Relaxed structures from a DFT study of the reaction Rh(CH2CHCH2)(CO)2* → Rh(CH2CCH2)(CO)2* + H* on Si-terminated MnP-type RhSi(011) (axes b < a < c) precovered with 3.8 CH2CHCH2 per nm²

They can include metastable forms and reference structures, such as a clean host or a free molecule. Learned potentials proposed many of the starting structures, and made any amorphous part.

A slab (C18H30Rh48Si48), relaxed in rev-vdW-DF2 with the first 48 atoms held:
144
Lattice="13.2151 0 0 -5.5688 11.9845 0 0 0 25" pbc="T T F"
Si 12.645 1.027 6
Si 5.431 1.414 6
Si 7.949 4.023 6
Si 0.735 4.41 6
Si 3.253 7.019 6
Si 9.255 7.406 6
Si -1.443 10.016 6
Si 4.559 10.403 6
Rh 10.353 0.718 6.726
Rh 1.421 2.201 6.726
Rh 5.657 3.714 6.726
Rh 9.94 5.197 6.726
Rh 0.961 6.71 6.726
Rh 5.244 8.194 6.726
Rh -3.735 9.707 6.726
Rh 0.548 11.19 6.726
Rh 3.475 0.243 6.992
Rh 7.711 1.756 6.992
Rh -1.221 3.239 6.992
Rh 3.015 4.752 6.992
Rh 7.298 6.235 6.992
Rh -1.681 7.748 6.992
Rh 2.602 9.231 6.992
Rh 6.838 10.744 6.992
Si 3.701 2.543 7.718
Si 9.702 2.93 7.718
Si -0.995 5.539 7.718
Si 5.006 5.926 7.718
Si 7.524 8.535 7.718
Si 0.31 8.922 7.718
Si 2.828 11.531 7.718
Si -4.386 11.918 7.718
Si 0.161 2.173 8.795
Si 6.162 2.559 8.795
Si 8.68 5.169 8.795
Si 1.466 5.556 8.795
Si 3.984 8.165 8.795
Si -3.23 8.552 8.795
Si -0.712 11.161 8.795
Si 5.289 11.548 8.795
Rh 6.848 0.35 9.521
Rh 11.084 1.863 9.521
Rh 2.152 3.346 9.521
Rh 6.388 4.859 9.521
Rh -2.544 6.343 9.521
Rh 1.692 7.856 9.521
Rh 5.975 9.339 9.521
Rh -3.004 10.852 9.521
Rh 8.431 2.936 9.697
Rh -0.464 4.394 9.715
Rh 8.06 7.386 9.715
Rh -0.944 8.934 9.73
Rh 7.562 11.919 9.705
Rh 4.256 1.42 9.768
Rh 3.762 5.958 9.777
Rh 3.368 10.402 9.757
Si 9.105 0.74 10.44
Si 8.257 9.709 10.447
Si 1.94 1.066 10.474
Si 4.429 3.723 10.5
Si 10.453 4.086 10.45
Si -0.284 6.714 10.477
Si 5.777 7.071 10.51
Si 1.029 10.077 10.549
Si 5.626 0.343 11.694
Si 11.658 0.808 11.686
Si 0.894 3.422 11.656
Si 6.913 3.79 11.68
Si 9.48 6.392 11.713
Si 2.253 6.732 11.693
Si 4.785 9.34 11.672
Si -2.403 9.803 11.719
Rh 3.285 0.145 12.238
Rh 7.708 1.531 12.159
Rh -1.42 3.166 12.179
Rh 3.006 4.507 12.227
Rh 7.126 6.161 12.219
Rh -1.682 7.559 12.198
Rh 2.414 9.11 12.193
Rh 6.853 10.556 12.157
Rh 0.672 1.124 12.442
Rh 9.167 4.123 12.385
Rh 0.273 5.576 12.436
Rh 8.854 8.582 12.385
Rh 4.156 11.516 12.392
Rh 5.005 2.513 12.543
Rh 4.474 7.096 12.563
Rh -0.178 10.125 12.683
Si 2.655 2.305 13.035
Si 9.889 1.96 13.162
Si 6.633 8.338 13.209
Si 1.931 11.262 13.237
Si 5.225 4.933 13.254
Si -2.02 5.296 13.284
Si 0.535 7.847 13.272
Si -4.198 10.889 13.279
C 6.001 1.906 14.586
H 7.061 2.178 14.581
H 3.274 8.764 14.629
H 5.762 0.851 14.693
C 3.658 7.748 14.729
C 4.125 11.872 14.652
H -1.756 8.657 14.83
H 4.896 11.114 14.823
C 5.053 2.857 14.917
H 2.925 6.957 14.898
C 10.111 1.29 14.95
C 4.984 7.533 15.041
C 6.073 8.527 15.048
C -0.752 9.062 14.998
C -0.575 10.43 15.016
H -1.434 11.1 14.984
C 2.718 11.465 15.008
C 5.356 4.304 15.083
H 11.178 1.382 15.201
C -2.276 5.333 15.205
C 0.353 8.08 15.182
H 5.737 9.556 15.237
C -4.153 10.785 15.218
H 4.071 2.512 15.251
H 8.974 4.355 15.362
H 5.276 6.539 15.366
H -1.73 4.434 15.549
H 6.368 4.474 15.484
H -3.334 10.107 15.508
H 8.113 10.304 15.504
H 2.697 10.499 15.538
H 0.339 10.834 15.451
H 7.783 0.234 15.636
C 9.51 5.282 15.607
H -1.779 6.218 15.629
H 9.496 1.799 15.71
H 4.613 4.782 15.738
H 0.057 7.166 15.712
H 6.886 8.263 15.736
H 1.238 8.526 15.654
H 2.528 0.614 15.787
C 1.542 0.136 15.855
C 8.837 6.276 16.2
C 0.547 0.811 16.446
H 12.764 0.375 16.544
H 7.781 6.175 16.455
H 9.324 7.221 16.461
H 0.696 1.81 16.858
